{"formula": "single gas-phase pair of neutral Se and Sr atoms", "case": "lowest state identified, negative values mean the strontium end is negative", "xc": "scalar-relativistic r²SCAN", "dipole moment (1.3 Å apart) [D]": 0.99, "dipole moment (1.4 Å apart) [D]": -0.14, "dipole moment (1.5 Å apart) [D]": -0.18, "dipole moment (1.6 Å apart) [D]": 0.95, "dipole moment (1.8 Å apart) [D]": 3.97, "dipole moment (2 Å apart) [D]": 6.57}